GaTeBr (space group P-3m1); r2SCAN+rVV10; magnetic moment 0.00 μB/atom
RuTe2 (space group Pa-3); optB86b-vdW; magnetic moment 0.00 μB/atom
CsNaI2 (space group P4/nmm); HSE; magnetic moment 0.00 μB/atom
Rb2MnF5 (space group I4mm); r2SCAN+U; magnetic moment 0.50 μB/atom
VWC (space group P3m1); r²SCAN; magnetic moment 0.00 μB/atom
SiB4S4 (space group I-4); r²SCAN; magnetic moment 0.00 μB/atom
K3CuO2 (space group P42/mnm); r²SCAN; magnetic moment 0.00 μB/atom
BaCaFe4O8 (space group P-31m); GGA-PBE; magnetic moment 0.00 μB/atom
CaPd2Ge2 (space group I4/mmm); r²SCAN; magnetic moment 0.00 μB/atom
LiMn6Ga2Ge4 (space group P6/mmm); GGA-PBE; magnetic moment 1.00 μB/atom
Cs2PbHgCl6 (space group P21/m); r2SCAN+rVV10; magnetic moment 0.00 μB/atom
Si2B2O7 (space group P-31m); r²SCAN; magnetic moment 0.00 μB/atom
YIr2BeB (space group F222); GGA-PBE; magnetic moment 0.00 μB/atom
Mg5SeS4 (space group I-4); r2SCANh; magnetic moment 0.00 μB/atom
CsRh2P2 (space group I4/mmm); GGA-PBE; magnetic moment 0.00 μB/atom
NaSc3O2N2 (space group R-3m); r²SCAN; magnetic moment 0.00 μB/atom